Crystal  Symmetry  System  Method  Remark  E_surf [J m-2]
hafnium nitride HfN  P6_3/mmc  (10-10)-oriented surface, 8.1 Å film  PBEsol  -  2.4
plutonium chloride PuCl3  P6_3/m  (0001)-oriented surface, 6.2 Å film  PBEsol  -  0.4
Hf6CuZn5 intermetallic  Immm  (001)-oriented surface, 20.7 Å film  SevenNet-0 (machine-learned potential)  -  1.6
BaCuGe3  I4mm  (100) surface, 6.8 Å film  HSE12s+SOC  doubtful: it includes the strain energy of another functional's geometry  0.7
francium vanadium telluride FrVTe2  C2/c  (100)-oriented surface, 11.3 Å film  r²SCAN  -  0.2
lanthanum platinum arsenide LaPtAs  P-6m2  (11-20)-oriented surface, 10.8 Å film  N12  -  1.2
V2FePt3 intermetallic  Cmmm  (010)-oriented surface, 17.0 Å film  r²SCAN+rVV10  not the ground state; doubtful: it includes the strain energy of another functional's geometry  2.9
Zr2Co2Al intermetallic  Immm  (010)-oriented surface, 7.8 Å film  HSE06  doubtful: it includes the strain energy of another functional's geometry  2.2